{"formula": "4H-SiC", "sg": "P63mc", "case": "Br on C's site, 4H polytype, hexagonal (h) C site, charge +3, no free-carrier scattering, averaged over directions", "xc": "HSE06 (partly with r2SCAN force constants) + T-matrix and Boltzmann transport", "remark": "the same calculation in r2SCAN missed its lab check on dopants that give free carriers; the defect's scattering is probably a little low; from a small supercell, whose images affect the defect strongly", "lattice contribution to the thermal conductivity at 300 K with 1 × 10¹⁷ defects per cm³ [W/(m K)]": 467, "lattice thermal conductivity at 300 K for a defect concentration of 1 × 10¹⁸ cm⁻³ [W/(m K)]": 438, "lattice thermal conductivity at 300 K for a defect concentration of 1 × 10¹⁹ cm⁻³ [W/(m K)]": 333, "κ_L at 300 K with 1 × 10²⁰ defects/cm³ [W/(m K)]": 173}